crystal	space group	system	method	result
rock-salt InN	Fm-3m, cubic	-1.6% equibiaxial strain in (110)	HSE06 hybrid DFT	softest optical mode frequency at q = 0 (negative if unstable) 283.3 cm⁻¹
hexagonal LiPbN	P63mc, hexagonal	-	DFT (PBEsol)	softest optical mode frequency at q = 0 (negative if unstable) 11.29 cm⁻¹
K2CdSnS4	C2	+1.6% uniaxial strain along [010], other dimensions held	DFT (PBEsol)	softest optical mode frequency at q = 0 (negative if unstable) 56.93 cm⁻¹; ε∞ (isotropic average) 4.656; direction-averaged n(0) 2.158
tetragonal ordered Mg0.8Zn0.2S0.8Te0.2	I-4, tetragonal	-	DFT (PBEsol)	softest optical mode frequency at q = 0 (negative if unstable) 84.32 cm⁻¹